Computed values

rhombohedral lanthanum oxyfluoride, vanadium incorporated on the La sublattice by r²SCAN with HSE06 band edges => classical electron capture barrier for charge state +2 0.47 eV
trigonal thallium aluminum molybdate (TlAlMo2O8) (P-3m1, #164), p-type transport by HSE06 + spin-orbit coupling => thermopower at 300 K for a doping level of 1e+18 cm⁻³ 694 uV/K, thermopower at 300 K for a doping level of 1e+19 cm⁻³ 496 uV/K, thermopower at 300 K for a doping level of 1e+20 cm⁻³ 302 uV/K, thermopower at 300 K for a doping level of 1e+21 cm⁻³ 129 uV/K
Al0.8125In0.1875N–Ga0.75Al0.25N heterointerface grown on GaN(10−10) by HSE06 + spin-orbit coupling (remark: this method failed a lab check: barrier for holes) => valence-band edge of Al0.8125In0.1875N above that of Ga0.75Al0.25N -0.222 eV
CsCaHgCl5 (C2/c) by r²SCAN+rVV10 => V_zz(Hg) -11.6 ×10²¹ V/m², EFG asymmetry parameter η at the Hg site 0.60, modulus of the mercury nuclear quadrupole coupling e²Qq/h 109 MHz, max. NQR freq. (Hg) 57.6 MHz
monoclinic CdBeTe2 (Cm, #8) by r²SCAN + spin-orbit coupling => intrinsic Seebeck coefficient along the direction of highest electrical conductivity at 900 K 251 uV/K, thermoelectric power of the undoped crystal along its least conducting principal axis at 900 K 266 uV/K
triclinic CrV5(PO4)6 (P1, #1) by r²SCAN+U shifted to the HSE06 gap => index of refraction at 589 nm 1.57
tetragonal Ta14Pt (P4_2/mnm, #136) by r2SCAN meta-GGA => V_zz(Pt) 5.63 ×10²¹ V/m², EFG asymmetry parameter η at the Pt site 0.99
orthorhombic La3InO6 (Cmc2_1, #36), point defect La_In, at the chemical potential limit most favorable to the defect by r²SCAN with HSE06 band edges (remark: further charges may be stable) => defect formation energy E^f for a mid-gap Fermi level 0.70 eV
tetragonal Ir2CuB2 (I4/mmm, #139) by r2SCAN meta-GGA => V_zz(Ir) -0.32 ×10²¹ V/m², EFG asymmetry parameter η at the Ir site 0.00, modulus of the iridium nuclear quadrupole coupling e²Qq/h 6.25 MHz, max. NQR freq. (Ir) 3.13 MHz
tetragonal niobium phosphide (001) grown on monoclinic cobalt monogermanide (110) by r²SCAN+rVV10 (remark: the work of separation and contact potential missed their lab checks) => separation work 2.86 J/m2, d_min (film–substrate) 2.10 Å, contact potential difference (CPD) -0.30 eV
Y2AuZn16 (R3m), 197Au Mössbauer spectrum by r2SCAN meta-GGA => Au quadrupole splitting -0.68 mm/s, V_zz(Au) -6.43 ×10²¹ V/m², EFG asymmetry parameter η at the Au site 0.00
tetragonal Nb3Cr2Ru (P4/mmm, #123) by r2SCAN meta-GGA => G 63.9 GPa, Young's modulus of elasticity 174 GPa, A^U 1.7
tetragonal NbFeAl2 (P4/mmm, #123) by r²SCAN + spin-orbit coupling => MCA constant 0.16 MJ/m³, E_MCA 0.055 meV per magnetic atom
BaDy2NiO5 (Immm) by r2SCAN meta-GGA => total magnon bandwidth W_mag 74 meV, highest magnon speed 42 km s⁻¹
Ta2Ni3Pt2 (C2/m) by r2SCAN meta-GGA => EFG asymmetry parameter η at the Ta site 0.20, V_zz(Pt) -8.92 ×10²¹ V/m², EFG asymmetry parameter η at the Pt site 0.55
Ir2InGa2 (I4/mmm), 193Ir Mössbauer spectrum by r2SCAN meta-GGA => Ir quadrupole splitting -5.55 mm/s, V_zz(Ir) -36.0 ×10²¹ V/m², EFG asymmetry parameter η at the Ir site 0.00